First-principles data

At the DFT (PBEsol) level, a Ca-on-Cu substitution in L12 AuCu$_3$ (1 of 24 replaced) shows a DOS near E$_F$ (about ±0.4 eV) of 0.308 states/eV per atom.
According to WC, CsCl-type nickel monoaluminide has a DOS near E$_F$ (about ±0.4 eV) of 0.434 states/eV per atom.
According to MS-B86bl, Y3Ru4Bi [C2/m] has a DOS near E$_F$ (about ±0.4 eV) of 0.619 states/eV per atom.
At the DFT-LDA level, the neutral Se vacancy (next to 3 Mn) in LiMn$_2$Se$_6$Zr [P$\bar{3}$m1] (supercell of 30 atoms) shows a DOS near E$_F$ (about ±0.4 eV) of 0.528 states/eV per atom, a spin polarization near the Fermi level of 11.75 %, a total spin moment m$_s$ of the cell of 22.15 μB and a largest local magnetic moment (spin contribution) of 3.825 μB.